Q: What does r²SCAN+SOC give for the (10-10) surface of SrPtZn in P-62m (12.5 Å film)?
A: The surface energy per unit area is 0.86 J/m².

Task: estimate the MEAM (force field) result for the Fe₅CoNi₄(110) surface in P4/mmm, No. 123 (7.0 Å film).
Answer: surface energy per unit area 2.11 J/m²

Task: estimate the vdW-DF3-opt1 result for the Ag₂Zn₂Sn(100) surface in P4/mbm, No. 127 (11.7 Å film) (remark: doubtful: it includes the strain energy of another functional's geometry).
Answer: surface energy per unit area 0.81 J/m²

Task: estimate the optB88-vdW result for the Pd₂Cu₂Sn(100) surface in C2/m, No. 12 (12.6 Å film) (remark: doubtful: it includes the strain energy of another functional's geometry).
Answer: surface energy per unit area 1.05 J/m²

Task: estimate the r2SCAN result for the Y₂RhSi₂(100) surface in P4/mbm, No. 127 (9.7 Å film).
Answer: surface energy per unit area 1.58 J/m²

Task: estimate the LDA result for the Ta₄NbC₄(001) surface in I4/m, No. 87 (6.7 Å film) (remark: doubtful: it includes the strain energy of another functional's geometry).
Answer: surface energy per unit area 2.34 J/m²

Task: estimate the PBEsol result for the Cs₂LuAgF₆(110) surface in Fm3̄m, No. 225 (6.4 Å film).
Answer: surface energy per unit area 0.27 J/m²

Task: estimate the PBEsol result for the MnNiF₆(112̄0) surface in R3̄, No. 148 (12.4 Å film).
Answer: surface energy per unit area 0.91 J/m²

Q: What does r2SCAN give for the CaRu₂CP(100) surface in Cmcm, No. 63 (3.8 Å film)?
A: The surface energy per unit area is 1.65 J/m².

Q: What does SevenNet-0+D3(BJ) (machine-learned potential) give for the (001) surface of LaPbO2Cl in P21/m (15.8 Å film)?
A: The surface energy per unit area is 0.51 J/m².

Q: What does r2SCAN give for the MgGeN₂(110) surface in I4̄2d, No. 122 (6.6 Å film)?
A: The surface energy per unit area is 1.93 J/m².

Q: What does PBEsol give for the (100) surface of VO in P4/nmm (9.8 Å film)?
A: The surface energy per unit area is 0.94 J/m².